r2SCAN predicts that rhombohedral TlH3F4 (R-3c) has a Tl 6s PDOS per atom integrated over occupied states of 1.9, a band center ε_6s − E_VBM of occupied Tl states of -1.52 eV, a Tl 6p PDOS per atom integrated over occupied states of 0.3, a band center ε_6p − E_VBM of occupied Tl states of -3.48 eV, a H 1s PDOS per atom integrated over occupied states of 0.3 and a band center ε_1s − E_VBM of occupied H states of -6.73 eV.
r2SCAN gives tetragonal CaIr4In2Ge4 (I-42m) a Ge 4s PDOS per atom integrated over occupied states of 1.4, a band center ε_4s − E_VBM of occupied Ge states of -9.08 eV, a Ge 4p PDOS per atom integrated over occupied states of 2.8 and a band center ε_4p − E_VBM of occupied Ge states of -3.77 eV.
r2SCAN predicts that YMg5Ag2 (Immm) has an Y 4d PDOS per atom integrated over occupied states of 2.4, an occupied Y 4d band center relative to the Fermi level of -1.35 eV, an Ag 4d PDOS per atom integrated over occupied states of 9.9 and an occupied Ag 4d band center relative to the Fermi level of -5.30 eV.
r2SCAN gives PdAg (P-6m2) a Pd 4d PDOS per atom integrated over occupied states of 9.4, an occupied Pd 4d band center relative to the Fermi level of -2.12 eV, an Ag 4d PDOS per atom integrated over occupied states of 9.9 and an occupied Ag 4d band center relative to the Fermi level of -4.43 eV.
r²SCAN+rVV10 gives tetragonal Cs5AuI4 (I4/m) a Cs 5p PDOS per atom integrated over occupied states of 6.0, a band center ε_5p − E_VBM of occupied Cs states of -7.35 eV, an Au 5d PDOS per atom integrated over occupied states of 10, a band center ε_5d − E_VBM of occupied Au states of -0.97 eV, an I 5p PDOS per atom integrated over occupied states of 5.8 and a band center ε_5p − E_VBM of occupied I states of -0.87 eV.
r2SCAN gives hexagonal Hf3Ti3CoTe2 (P-62m) a Hf 5d PDOS per atom integrated over occupied states of 3.4, an occupied Hf 5d band center relative to the Fermi level of -2.37 eV, a Ti 3d PDOS per atom integrated over occupied states of 3.0, an occupied Ti 3d band center relative to the Fermi level of -1.52 eV, a Co 3d PDOS per atom integrated over occupied states of 7.8 and an occupied Co 3d band center relative to the Fermi level of -2.10 eV.
r²SCAN+U gives monoclinic CaCrO(PO4) (C2/c) a Cr 3d PDOS per atom integrated over occupied states of 4.1, a band center ε_3d − E_VBM of occupied Cr states of -2.75 eV, a P 3p PDOS per atom integrated over occupied states of 1.0, a band center ε_3p − E_VBM of occupied P states of -7.49 eV, an O 2p PDOS per atom integrated over occupied states of 5.1 and a band center ε_2p − E_VBM of occupied O states of -4.70 eV.
r2SCAN gives orthorhombic Sc3MnPd2 (Pmmm) a Sc 3d PDOS per atom integrated over occupied states of 1.8, an occupied Sc 3d band center relative to the Fermi level of -2.03 eV, a Mn 3d PDOS per atom integrated over occupied states of 5.6, an occupied Mn 3d band center relative to the Fermi level of -2.74 eV, a Pd 4d PDOS per atom integrated over occupied states of 9.3 and an occupied Pd 4d band center relative to the Fermi level of -3.71 eV.
r2SCAN predicts that tetragonal V2CrNi9 (P4/mmm) has a V 3d PDOS per atom integrated over occupied states of 3.9, an occupied V 3d band center relative to the Fermi level of -2.96 eV, a Cr 3d PDOS per atom integrated over occupied states of 5.1, an occupied Cr 3d band center relative to the Fermi level of -2.06 eV, a Ni 3d PDOS per atom integrated over occupied states of 8.8 and an occupied Ni 3d band center relative to the Fermi level of -2.42 eV.
r2SCAN predicts that Na4Sn4(C2O4)3F6 (P-1) has a Sn 5s PDOS per atom integrated over occupied states of 1.7, a band center ε_5s − E_VBM of occupied Sn states of -3.75 eV, a Sn 5p PDOS per atom integrated over occupied states of 1.1, a band center ε_5p − E_VBM of occupied Sn states of -3.76 eV, a C 2p PDOS per atom integrated over occupied states of 1.9 and a band center ε_2p − E_VBM of occupied C states of -7.45 eV.
r²SCAN+U predicts that La16Ni8O33 (I-4) has an O 2p PDOS per atom integrated over occupied states of 4.9 and an occupied O 2p band center relative to the Fermi level of -3.00 eV.
r²SCAN+rVV10 predicts that monoclinic C14H16Ag2F6N6O8S2 (C2/m) has an Ag 4d PDOS per atom integrated over occupied states of 9.8, a band center ε_4d − E_VBM of occupied Ag states of -2.15 eV, a C 2p PDOS per atom integrated over occupied states of 2.3, a band center ε_2p − E_VBM of occupied C states of -6.22 eV, an O 2p PDOS per atom integrated over occupied states of 4.9 and a band center ε_2p − E_VBM of occupied O states of -4.49 eV.